1. Zn2ScSbO6 (No. 146): r²SCAN (remark: without LO-TO splitting) highest Γ-point phonon frequency 720 1/cm